Simulation summary

| compound | symmetry | system | method | remark | result |
|---|---|---|---|---|---|
| Li2Pd2H5 | P4/mmm | spin-orbit: if heavy | isotropic Eliashberg theory in r2SCAN | - | Tc (iso. Eliashberg, r2SCAN, incl. any SOC correction) 4.4 K |
| MgNb2O4 (magnesium niobium oxide) | R3m | - | G0W0 with spin-orbit coupling | - | calculated band-gap energy 1.18 eV |
| Ag3SnGe3SiP6 | Fmm2 | gap: HSE06, wavelength: 365, period: 100, width: 27, height: 150 | Meep, on r2SCAN with the gap of HSE06 | - | ER of the wire-grid polarizer (WGP) at 365 nm 58.3 dB; wire-grid transmission for the passed polarisation at 365 nm 65 % |
| Ni8Mn4OS11 | P63mc | - | r2SCAN | - | magnetization M 0.00 μB per atom |
| SbB3O6 | C2 | - | r2SCAN | - | calculated band-gap energy 4.46 eV |
| Ca2Mg2Cu6Zn9 | R-3m | spin-orbit: if heavy | r2SCAN | - | phonon-limited resistivity at 300 K along the most conductive direction (r2SCAN, with any spin-orbit correction) 13.84 μΩ-cm; resistivity along the most resistive direction divided by that along the least resistive (r²SCAN, any spin-orbit correction included) 1.32; phonon-limited resistivity at 77 K from the Ziman formula (r2SCAN, including any spin-orbit correction) 2.83 μΩ-cm; d ln ρe-ph/dT at T = 300 K (r2SCAN, SOC-corrected where applicable) 0.356 % per K; τ_Drude (300 K, r2SCAN, SOC-corrected where applicable) 12.1 fs; unscreened free-carrier plasma energy (r2SCAN meta-GGA, any SOC correction included) 4.94 eV |
| Mg2InPSe2 | P3m1 | - | r2SCAN | - | ion-clamped dielectric constant (r²SCAN) 5.81 |
| HfVO3 (hafnium vanadium oxide) | Cmcm | - | r2SCAN+U | - | B0 187 GPa |
| MgSiF6 | R-3 | temperature: 300 | r2SCAN | - | largest principal value of the r2SCAN BTE lattice thermal conductivity tensor at 300 K 9.39 W m-1 K-1; Tr(κL)/3 of the isotopically pure material at 300 K (BTE, r2SCAN functional) 7.87 W m-1 K-1; fractional four-phonon contribution to the inverse lifetime of heat-carrying phonons at 300 K from Boltzmann transport theory at the r2SCAN level 28.2 %; mean free path above which phonons carry half of the heat at 300 K (Boltzmann transport, r²SCAN) 28.9 nm; phononic thermal conductivity κph parallel to the crystallographic a axis at 300 K from the BTE at the r2SCAN level 7.03 W m-1 K-1; lattice thermal conductivity along the b axis at 300 K (BTE, r2SCAN) 7.03 W m-1 K-1 |
| La3Y9Sc7Ga12SbO48 | R3 | - | r2SCAN | - | ρ 5.38 g/cm3; energy relative to competing phases 28 meV per atom; energy of cohesion 6.27 eV per atom |
| NASICON-type CaTi4(PO4)6 | - | - | HSE06 | - | calculated smallest direct gap 4.64 eV |
| NaCaTmS3 (sodium calcium thulium sulfide) | Imm2 | temperature: 300 | Boltzmann equation in PET-OMat, on a structure that the potential relaxed and DFT didn't | - | coherence fraction κC/κL at 300 K (MLIP, BTE) 4.17 %; relative contribution of four-phonon processes to the scattering of heat-carrying modes at 300 K, from the Boltzmann transport equation with a machine-learned potential 11.2 %; phonon MFP at 50% of cumulative κL at 300 K from the Boltzmann transport equation with an MLIP 31.9 nm; lattice thermal conductivity along the a axis at 300 K from the Boltzmann transport equation with a machine learning interatomic potential 4.38 W m-1 K-1; BTE-calculated LTC along the b axis at 300 K using a machine-learning force field (MLFF) 5.87 W m-1 K-1; phonon thermal conductivity along the c axis at 300 K from the BTE with an ML potential 2.53 W m-1 K-1 |
| NaYO2 (sodium yttrium oxide) | R-3m | - | r2SCAN | - | ρ 4.33 g/cm3; energy relative to competing phases 10 meV per atom; energy of cohesion 5.76 eV per atom |
| NiGeO4 | Cmmm | - | HSE06 | - | calculated band-gap energy 0.77 eV |
| W2Se3S | P-6m2 | - | r2SCAN+rVV10 | - | formation energy from the elements -0.68 eV per atom |
| Y2AlGe2 (yttrium aluminum germanide) | Immm | - | r2SCAN | - | volume 21.4 Å³ per atom |
| Mo8BS16Br3 | R3 | - | HSE06 | - | calculated band-gap energy 1.62 eV |
| TaV3O6 (tantalum vanadium oxide) | R3 | - | r2SCAN+U | - | B0 187 GPa |
| intermetallic Au2Be | I4/mmm | spin-orbit: if heavy | Eliashberg theory (on r2SCAN's linear response, with PBEsol's spin-orbit correction) | - | superconducting transition temperature from isotropic Eliashberg theory 1.1 K; anisotropic Eliashberg Tc with the r2SCAN functional (incl. SOC correction, if any) 1.2 K; dimensionless e-ph coupling constant 0.55; logarithmic average phonon frequency ω_log in r2SCAN, including any spin-orbit correction 10.5 meV; γ (r2SCAN, with SOC correction if any) 2.72 mJ/(mol K²); clean-limit London penetration depth (r2SCAN, with any spin-orbit correction) 30 nm |
| BaMgHgSb2 (barium magnesium mercury antimonide) | P3m1 | - | r2SCAN+rVV10 | without scattering by electrons | phononic thermal conductivity κph parallel to the crystallographic a axis at 300 K from the BTE at the r2SCAN level 1.71 W m-1 K-1; lattice thermal conductivity along the b axis at 300 K (BTE, r2SCAN) 1.71 W m-1 K-1; c-axis lattice thermal conductivity at 300 K from the Boltzmann transport equation with r2SCAN 1.02 W m-1 K-1; Tr(κL)/3 of the isotopically pure material at 300 K (BTE, r2SCAN functional) 1.50 W m-1 K-1; largest principal value of the r2SCAN BTE lattice thermal conductivity tensor at 300 K 1.71 W m-1 K-1 |
| Cs3YBi2 | Ibam | temperature: 300 | r2SCAN | - | largest principal value of the r2SCAN BTE lattice thermal conductivity tensor at 300 K 0.60 W m-1 K-1; Tr(κL)/3 of the isotopically pure material at 300 K (BTE, r2SCAN functional) 0.41 W m-1 K-1; fractional four-phonon contribution to the inverse lifetime of heat-carrying phonons at 300 K from Boltzmann transport theory at the r2SCAN level 13.6 %; mean free path above which phonons carry half of the heat at 300 K (Boltzmann transport, r²SCAN) 9.3 nm; phononic thermal conductivity κph parallel to the crystallographic a axis at 300 K from the BTE at the r2SCAN level 0.33 W m-1 K-1; lattice thermal conductivity along the b axis at 300 K (BTE, r2SCAN) 0.29 W m-1 K-1 |
| intermetallic HfTaCo(201) surface | P4/mbm | spin-unpolarized | r2SCAN | - | specific surface energy 2.45 J/m^2 |
| ordered CdSe0.75S0.25 | Pmn21 | - | r2SCAN | - | volume 27.9 Å³ per atom |
| K5AlO4 | Pbca | - | r2SCAN | - | magnetization M 0.00 μB per atom |